With r2SCAN with HSE06 band edges, we obtain for a nitrogen monovacancy (VN) in Ca2NF (space group Fd-3m, No. 227) (in the growth that favours it most) a formation energy for EF in the middle of the band gap of 0.15 eV.